First-principles data

| crystal | case | theory | remark | result |
|---|---|---|---|---|
| Mg_Hf defect in a Mo(110)/monoclinic HfO2(010)/Mo(110) capacitor (O excess of 5.6 nm⁻²) | distance to the outermost electrode plane 10.6 Å, interface 2, in HfO2 (monoclinic), coordination 7 O, sheet density 9.4×10¹³ cm⁻² | HSE06 hybrid DFT | one site in one model | q at E_F of the electrode -2 e; Bader electron transfer from the defect to the electrode -0.83; shortest interatomic distance from the Mg atom to a bonded neighbor, O 2.010 Å; net atomic charge of Mg from Bader analysis 1.77 e |
| interstitial O in a stack of amorphous HfO2 and amorphous SiO2 between TiN(001) electrodes with 1.7 more O per nm² | 10.9 Å from the electrode's outer plane at interface 2 (with the amorphous SiO2) and 0.1 Å from the boundary between the oxides, in the amorphous HfO2, 8.6×10¹³ per cm² | r2SCAN meta-GGA | one site in one model; the defect moves or rebonds away from this site | q at E_F of the electrode -2 e; Bader electron transfer from the defect to the electrode -0.94; net atomic charge of O from Bader analysis -1.52 e; shortest interatomic distance from the O atom to a bonded neighbor, Si 1.660 Å |